DFT results

formula & space group & system & functional & remark & electron affinity (EA) [eV] \\
\hline
Mo2S3Se & Pmc21 & sheet, 4 layers & rVV10 & doubtful & 5.7 \\
Pt1 S5 Se1 Sn2 & - & neutral Sn-site vacancy (next to 6 S) in a sheet, 27-site supercell & EV93 & doubtful & 4.1 \\
Au1 La1 S2 & Pmma, orthorhombic & (001) facet, d$_{slab}$ = 17.3 Å & r2SCAN+rVV10+SOC & - & 3.9 \\
Ba1 S1 Se1 & Cmcm, orthorhombic & 2D sheet, 2-layer & rVV10 & - & 3.7 \\